unsupported w-ZnO(11-20) film (P6_3mc, 10 cation layers), bare surfaces; r2SCAN+rVV10 (remark: not checked against measurements); spacing between cation layers 1 and 2 (counted from the surface, mean of both faces): 1.338 Å; spacing between cation layers 2 and 3 (counted from the surface, mean of both faces): 1.689 Å; spacing between cation layers 3 and 4 (counted from the surface, mean of both faces): 1.585 Å; spacing between cation layers 4 and 5 (counted from the surface, mean of both faces): 1.633 Å; spacing between cation layers 5 and 6 (counted from the surface, mean of both faces): 1.603 Å
CH2CCHC(CH2)OH(ads) on the mixed Sc–Si termination of ScSi(010) (unit cell edges c < a < b); rev-vdW-DF2; shortest bond from adsorbate C to surface Sc: 2.33 Å; shortest bond from adsorbate O to surface Sc: 2.37 Å; longest C-C bond length within the adsorbate: 1.46 Å; C-O bond length within the adsorbate: 1.42 Å
polar orthorhombic (Pca21) ZrO2 with Lu on 18.8% of the cation sites and compensating vacancies on 4.69% of the O sites, stress-free, one quasi-random Zr26Lu6O61 cell, single domain, axis 1 the long one and 3 along the polarization as counted from fluorite; PBEsol (remark: not checked against measurements; the polar phase is strongly distorted); piezoelectric constant d31: 4.1 pm/V; piezoelectric constant d32: -3.7 pm/V; piezoelectric constant d15: 3.5 pm/V; piezoelectric constant d24: 10.5 pm/V
clean NiSi(010) (Pnma setting, b the shortest axis), reaction HfCl4 → HfCl3* + Cl* at a full inhibitor layer of aniline (bound by aniline → C6H6N* + H*; 2.7 per nm²), less one molecule per cell,, surface cell area 1.13 nm²; optB88-vdW//r2SCAN+rVV10 (remark: not checked against measurements; other bonds change too; the slab has a lower form); transition-state energy (relative to the separated reactants): -1.07 eV; activation barrier (from the adsorbed state): 0.29 eV; shift of the transition-state energy by the inhibitor (inhibited less uninhibited surface, each at its best site): 0.19 eV; reaction energy (from the separated reactants to the adsorbed products): -1.03 eV
hydroxylated α-Al2O3(0001), with 15.3 bridging OH per nm², reaction O-AlEt2* + H2O → O-AlEt(OH)* + C2H6 (co-reactant's ligand exchange; following O-H* + AlEt3 → O-AlEt2* + C2H6; the grafted Al is bonded to one O and one OH of the surface), 1.37 nm² cell; rev-vdW-DF2//r2SCAN+rVV10 (remark: not checked against measurements); adsorption energy before reaction (negative if bound): -0.66 eV; reaction energy (from the separated reactants to the separated products): -1.73 eV; reaction energy (from the separated reactants to the adsorbed products, before desorption): -1.98 eV; desorption energy of the gaseous product: 0.25 eV
gas-phase dissociative ionization e⁻ + HfCp(OMe) → Hf(OMe) + Cp⁺ + 2 e⁻; r2SCAN-D4//ωB97X-D3(BJ) (remark: not checked against measurements); thermochemical threshold energy at 0 K: 12.49 eV
an isolated pair of neutral Ne and Ge atoms, lowest electronic state found, relative to the separate atoms; scalar-relativistic ωB97M-V (remark: not checked against measurements); interaction energy (1.6 Å apart): 3.430 eV; interaction energy (1.8 Å apart): 1.573 eV; interaction energy (2 Å apart): 0.717 eV; interaction energy (2.2 Å apart): 0.312 eV; interaction energy (2.4 Å apart): 0.122 eV; interaction energy (2.6 Å apart): 0.037 eV
low-density a-InGaZnO4 model with ρ = 4.75 g·cm⁻³, Zn atom (bonded to 4 O and 1 H; to 5 O without the defect; 2.03 Å from the defect) at an O vacancy holding one H (charge +1; as H on metal; the missing O was bonded to 2 In, 1 Ga and 1 Zn; nearest metals Zn at 2.1 Å, Ga at 2.2 Å, In at 2.6 Å, In at 2.7 Å and Ga at 3.3 Å); r²SCAN (remark: such values missed their lab check; a learned potential made the glass); quadrupole coupling C_Q of ⁶⁷Zn: -14.9 MHz; field-gradient asymmetry η: 0.76
rutile GeO2 (space group P42/mnm), copper incorporated on the germanium sublattice (Cu_Ge), minimum-energy configuration at every charge state; HSE06 (remark: not checked against measurements); relaxation volume (charge -2, Fermi level at the valence band top): 8.5 Å³; relaxation volume (charge -2, Fermi level at the conduction band bottom): -8.5 Å³
near-interface oxygen vacancy in a-SiO2/a-InGaZnO4, structural model 2, 2.3 Å from interface 1 in a-InGaZnO4, coordinated by 1 Ga, 1 In and 1 Zn, EF at the a-InGaZnO4 VBM, chemical potential referenced to O2 molecules; HSE06 (remark: one site in one model; not checked against measurements); formation energy (charge +1): 2.00 eV
4H-SiC, chlorine incorporated on the carbon sublattice adjacent to nitrogen incorporated on the carbon sublattice (Cl_C–N_C), 4H host, defect of charge +2 at the C site having 4 Si atoms between 1.88 and 1.90 Å away; r²SCAN; Bader charge of C (mean over 2 atoms 3.4 Å from the defect's centre): -2.74 e; Bader charge of Si (one atom 3.5 Å from the defect's centre): 2.73 e; Bader charge of C (one atom 3.5 Å from the defect's centre): -2.72 e; Bader charge of Si (one atom 3.7 Å from the defect's centre): 2.24 e; Bader charge of C (one atom 3.9 Å from the defect's centre): -2.73 e; Bader charge of C (one atom 4.0 Å from the defect's centre): -2.72 e
SiH3(NMe2) on the adsorbate-free Al(111) surface, adsorbed without dissociation, 0.91/nm²; r2SCAN+rVV10; work function change on adsorption: -1.01 eV